Computed values

Calculations on HgInAlSiAs$_{4}$ in I$\bar{4}$ (temperature: 300, grain: 50) with Boltzmann equation in PET-MAD, on a structure that the potential relaxed and DFT didn't yield a mean lattice thermal conductivity in grains of 50 nm at 300 K by the Boltzmann equation in a learned potential of 2.09 W/(m K).

With Boltzmann equation in PET-OMat, on a structure that the potential relaxed and DFT didn't, we obtain for LiFe2Rh3O8 in P4332 (temperature: 300, grain: 50) a mean lattice thermal conductivity in grains of 50 nm at 300 K by the Boltzmann equation in a learned potential of 4.34 W/(m K).

Calculations on CdFe$_{2}$O$_{4}$ in Fd$\bar{3}$m (temperature: 300, grain: 50) with Boltzmann equation in PET-OMat, on a structure that the potential relaxed and DFT didn't yield a mean lattice thermal conductivity in grains of 50 nm at 300 K by the Boltzmann equation in a learned potential of 4.69 W/(m K).

With Boltzmann equation in PET-OMat, on a structure that the potential relaxed and DFT didn't, we obtain for Ba$_{2}$NiMoO$_{6}$ in Fm$\bar{3}$m (temperature: 300, grain: 50) a mean lattice thermal conductivity in grains of 50 nm at 300 K by the Boltzmann equation in a learned potential of 3.55 W/(m K).

With Boltzmann equation in PET-OMat, on a structure that the potential relaxed and DFT didn't, we obtain for FeIn3O6 in Ia-3 (temperature: 300, grain: 50) a mean lattice thermal conductivity in grains of 50 nm at 300 K by the Boltzmann equation in a learned potential of 3.47 W/(m K).

With Boltzmann equation in PET-MAD, on a structure that the potential relaxed and DFT didn't, we obtain for ordered Hg$_{0.5}$Cd$_{0.5}$S in I$\bar{4}$2d (temperature: 300, grain: 50) a mean lattice thermal conductivity in grains of 50 nm at 300 K by the Boltzmann equation in a learned potential of 0.52 W/(m K).

Calculations on FePtSb$_{6}$ in C2/m (temperature: 300, grain: 50) with Boltzmann equation in PET-MAD, on a structure that the potential relaxed and DFT didn't yield a mean lattice thermal conductivity in grains of 50 nm at 300 K by the Boltzmann equation in a learned potential of 2.43 W/(m K).

With Boltzmann equation in PET-MAD, on a structure that the potential relaxed and DFT didn't, we obtain for HgIn$_{2}$SnP$_{4}$ in I$\bar{4}$2m (temperature: 300, grain: 50) a mean lattice thermal conductivity in grains of 50 nm at 300 K by the Boltzmann equation in a learned potential of 3.07 W/(m K).

With Boltzmann equation in PET-OMat, on a structure that the potential relaxed and DFT didn't, we obtain for PbCu$_{2}$O$_{4}$ in I4$_{1}$/a (temperature: 300, grain: 50) a mean lattice thermal conductivity in grains of 50 nm at 300 K by the Boltzmann equation in a learned potential of 2.19 W/(m K).

Calculations on FeAuO$_{2}$ in R$\bar{3}$m (temperature: 300, grain: 50) with Boltzmann equation in PET-OMat, on a structure that the potential relaxed and DFT didn't yield a mean lattice thermal conductivity in grains of 50 nm at 300 K by the Boltzmann equation in a learned potential of 8.90 W/(m K).

With Boltzmann equation in PET-MAD, on a structure that the potential relaxed and DFT didn't, we obtain for AgSi$_{4}$As$_{3}$ in P$\bar{4}$3m (temperature: 300, grain: 50) a mean lattice thermal conductivity in grains of 50 nm at 300 K by the Boltzmann equation in a learned potential of 1.78 W/(m K).